Computed values

We ran DFT-r2SCAN on CdHg2Zn2Se5 (space group I-4m2) (+2% biaxial strain in the (001) plane) and found that its strain normal to the (001) plane is -2.721 %.
We ran AM05 on LaSc2Al3N6 (space group P3m1) (on the lattice of YSc2Al3N6) and found that its density of states within about 0.4 eV of the Fermi level is 0.185 states/eV per atom.
When ScIr2Ga4 (space group #166) is calculated with r2SCAN+SOC, the density of states within about 0.2 eV of the Fermi level is 0.422 states/eV per atom.
When CaCdRuZn3 (space group R3m) is calculated with DFT-r2SCAN, the density of states within about 0.4 eV of the Fermi level is 0.348 states/eV per atom and the highest zone-centre vibration of the computed cell is 256.2 cm⁻¹.
When Ca2Pt3Rh (space group R-3m) is calculated with DFT-r2SCAN, the density of states within about 0.2 eV of the Fermi level is 0.366 states/eV per atom, the Drude plasma energy (mean over directions) is 4.161 eV, the Drude plasma energy (in the basal plane) is 4.194 eV, the Drude plasma energy (along c) is 4.095 eV, the resistivity times mean free path, ρλ (mean over directions) is 18.48 10⁻¹⁶ Ω m² and the resistivity times mean free path, ρλ (in the basal plane) is 18.24 10⁻¹⁶ Ω m².
We ran DFT (LDA) on Hg3Zn3Se2S2Te2 (space group #8) (remark: doubtful: it includes the strain energy of another functional's geometry) and found that its energy of formation is -0.37 eV per atom.
When Y2TeSeF2 (space group #12) ((010) in-plane biaxial strain of +1%) is calculated with DFT-HSE06, the theoretical band gap is 1.52 eV.
When ordered Cs0.5K0.5HS (space group #6) ((100) in-plane biaxial strain of +2%) is calculated with DFT-r2SCAN (remark: doubtful: two programs disagree under PBEsol), the lattice constant a is 4.429 Å.
We ran DFT-HSE06 on Zn3Cu (space group #139) (in the Au3Cu lattice) and found that its theoretical band gap is 0.00 eV.
When Ca2LaO2 (space group #166) is calculated with RPA@r2SCAN, the energy of formation is -2.31 eV per atom.
When CsNbI6 (space group #166) is calculated with PET-MAD-S 1.6 (machine-learned potential), the elastic constant C11 is 16.68 GPa, the elastic constant C12 is 7.85 GPa, the elastic constant C13 is 2.47 GPa, the elastic constant C33 is 18.46 GPa and the elastic constant C44 is -2.87 GPa.
We ran PBEsol+SOC on NaSnH (space group #11) and found that its lowest optical phonon at the zone centre (negative if imaginary) is 82.90 cm⁻¹.